[BEEF-vdW] CrTi2Te4 (C2/m), moments aligned in the same direction: density of states within about 0.4 eV of the Fermi level = 0.729 states/eV per atom, spin polarisation near the Fermi level = -2.74 %, largest spin moment on one atom = 3.525 μB
[DFT-PBEsol] AgAuIn4 (P-6m2) (remark: doubtful): density of states within about 0.4 eV of the Fermi level = 0.305 states/eV per atom
[DFT (LDA)] Pt4ZrSTe9 (Cm), at the lattice parameters of Hf4ZrSTe9: density of states within about 0.4 eV of the Fermi level = 0.285 states/eV per atom
[SCAN] HfNbS4 (P-3m1), uniaxially strained by +2.4% along [1-100]: density of states within about 0.4 eV of the Fermi level = 0.361 states/eV per atom
[hybrid DFT (HSE06)] Y2Cu4As5 (I4/mmm): density of states within about 0.4 eV of the Fermi level = 0.245 states/eV per atom
[DFT (r2SCAN)] Y6Si2PTe3 (C2/m): density of states within about 0.4 eV of the Fermi level = 0.227 states/eV per atom
[DFT (r2SCAN)] Ba3Mg6Pt3Ag2Au (Fmm2), (010) biaxial strain, ε_∥ = +3%, ε_⊥ = 0 (remark: doubtful: the average over energy may be far from the value at the Fermi level itself, and can even change the other way): density of states within about 0.4 eV of the Fermi level = 0.427 states/eV per atom
[DFT-PBEsol] Ag3AuIn8 (P422): density of states within about 0.4 eV of the Fermi level = 0.358 states/eV per atom
[SG4] Cu2ZnSnS3Se (Cc), +3% biaxial strain in the (001) plane, other dimensions held: density of states within about 0.4 eV of the Fermi level = 0.334 states/eV per atom, energy relative to the unstrained cell = 16.03 meV/atom, mean in-plane stress, positive in tension = 4.089 GPa
[DFT (r2SCAN)] Ag2InSbSe4 (Fmmm): density of states within about 0.4 eV of the Fermi level = 0.403 states/eV per atom, energy relative to the I-4m2 order = 53.37 meV/atom
[DFT (r2SCAN)] FeNi2B (Pnma), +1.5% isotropic strain within the (001) plane: density of states within about 0.4 eV of the Fermi level = 0.587 states/eV per atom, spin polarisation near the Fermi level = -41.81 %, largest spin moment on one atom = 2.797 μB
[rVV10] Hf4MoS8Te2 (P3m1): density of states within about 0.4 eV of the Fermi level = 0.343 states/eV per atom, shear modulus (Hill average) = 23.43 GPa, Young's modulus (Hill average) = 58.15 GPa, elastic constant C11 = 115.3 GPa, elastic constant C12 = 23.03 GPa, elastic constant C13 = 12.81 GPa
[N12] VPd3 (Pm-3m), spins parallel: density of states within about 0.4 eV of the Fermi level = 1.071 states/eV per atom, spin polarisation near the Fermi level = 72.59 %, largest spin moment on one atom = 1.278 μB
[HSE06+D3(BJ)] Hf2ZrNbS8 (P3m1), uniaxially strained by +1.6% along [1-100], zero transverse strain (remark: doubtful: the run may have ended in a false, metastable or unconverged electronic or spin state): density of states within about 0.4 eV of the Fermi level = 0.154 states/eV per atom
[DFT-PBEsol] MoSn3S6Se2 (C2/m), pressure: 2 GPa: density of states within about 0.4 eV of the Fermi level = 0.495 states/eV per atom
[DFT-PBEsol] IrCo5Ni (Cmcm): density of states within about 0.4 eV of the Fermi level = 1.268 states/eV per atom, spin polarisation near the Fermi level = -33.68 %, largest spin moment on one atom = 1.668 μB, energy relative to the I4mm order = -23.95 meV/atom
[HSEsol] GaB5P6 (P3m1): density of states within about 0.4 eV of the Fermi level = 0.045 states/eV per atom
[r2SCAN+D3(BJ)] TaW2ReS8 (Cm): density of states within about 0.4 eV of the Fermi level = 0.327 states/eV per atom
[DFT (r2SCAN)] TaCo5 (Cmmm), no spin: density of states within about 0.4 eV of the Fermi level = 1.370 states/eV per atom
[DFT (LDA)] Ag3HfRh8 (P3m1): density of states within about 0.4 eV of the Fermi level = 1.057 states/eV per atom
[DFT (r2SCAN)] ZnAuAg3 (Cm), Cm ordering, 100% unlike pairs: density of states within about 0.4 eV of the Fermi level = 0.256 states/eV per atom
[PBEsol+SOC] Pt5Al6 (Immm) (remark: doubtful: the average over energy may be far from the value at the Fermi level itself, and can even change the other way): density of states within about 0.4 eV of the Fermi level = 0.315 states/eV per atom
[DFT (LDA)] Hf3TiS4Se4 (P-3m1), +1.5% isotropic strain within the (0001) plane: density of states within about 0.4 eV of the Fermi level = 0.199 states/eV per atom
[DFT (r2SCAN)] Fe5Ge2 (Ibam), +2% isotropic strain within the (001) plane (remark: doubtful: it relaxed to a cell whose proportions differ from the given one's by over 8%): density of states within about 0.4 eV of the Fermi level = 0.581 states/eV per atom, spin polarisation near the Fermi level = -41.39 %, largest spin moment on one atom = 2.860 μB, energy relative to the unstrained cell = 8.469 meV/atom, mean in-plane stress, positive in tension = 5.107 GPa